Calculated properties

polar o-phase (Pca21) Hf0.5Zr0.5O2 (001) film with 6 layers of metal ions and vacuum on both sides, polar axis c, Hf and Zr in alternate planes, in-plane lattice relaxed, with areas as cut, with 1 × (OH⁻ added on the positive face and H⁺ added on the negative face) per 26 Å² cell / r²SCAN+rVV10 (remark: not checked against measurements) / mean bond length of oxygen with 2 cation neighbours on the positively polarised face: 2.00 angstrom / mean Bader charge of 2-coordinate oxygen at the positively polarised face: -1.29 e / mean bond length of oxygen with 4 cation neighbours on the positively polarised face: 2.21 angstrom / mean Bader charge of 4-coordinate oxygen at the positively polarised face: -1.36 e / mean bond distance to the cations for 2-coordinate OH on the positively polarised face: 2.23 angstrom / mean atoms-in-molecules (AIM) charge of OH shared by 2 cations on the positively poled face: -0.70 e
polar o-phase (Pca21) HfO2 (011) film with 8 layers of metal ions and vacuum on both sides, polar axis c, at +1.5% biaxial strain, with 1 × (OH⁻ added on the positive face and H⁺ added on the negative face) per 38 Å² cell / r²SCAN+rVV10 (remark: not checked against measurements) / mean bond length of oxygen with 2 cation neighbours on the positively polarised face: 1.98 angstrom / mean Bader charge of 2-coordinate oxygen at the positively polarised face: -1.26 e / mean bond length of oxygen with 3 cation neighbours on the positively polarised face: 2.11 angstrom / mean Bader charge of 3-coordinate oxygen at the positively polarised face: -1.30 e / ⟨d(M–OH)⟩ for OH bound to 1 cation on the P+ face: 1.93 angstrom / mean Bader charge on OH bonded to 1 cation at the positive polar face: -0.63 e
polar o-phase (Pca21) ZrO2 (101) film with 8 layers of metal ions and vacuum on both sides, polar axis c, at +3% biaxial strain, bare / r²SCAN+rVV10 (remark: not checked against measurements; it may have no barrier to the lower form; only metastable) / mean cation–O bond length for 2-coordinate O on the negatively polarized surface: 1.99 angstrom / average partial charge (Bader) of O with cation coordination number 2 at the negative polar surface: -1.25 e / mean cation–O bond length for 3-coordinate O on the negatively polarized surface: 2.17 angstrom / average partial charge (Bader) of O with cation coordination number 3 at the negative polar surface: -1.35 e